Calculated properties

Task: estimate the r2SCAN on HSE06 geometries result for interstitial nitrogen adjacent to hydrogen in an interstitial position in gallium nitride (GaN) (charge +1, spin 1/2, about C1 symmetry, nucleus: Ga with 4 N at 1.89 to 1.97 Å, 2.74 Å from the atom with the most spin).
Answer: quadrupole coupling eQVzz/h of ⁶⁹Ga 44.2 MHz and net spin on the atom (in its Voronoi cell) 0.022 electrons

Task: estimate the r2SCAN on HSE06 geometries result for a vacancy of Ga next to interstitial H in β-Ga2O3 (space group C2/m) (charge -1, spin 1/2, on the Ga site with 4 O at a mean 1.84 Å, about Cs symmetry, nucleus: Ga with 6 O at 1.95 to 2.05 Å, part of the defect, 3.66 Å from the atom with the most spin).
Answer: quadrupole coupling eQVzz/h of ⁶⁹Ga 18.0 MHz and net spin on the atom (in its Voronoi cell) 0.000 electrons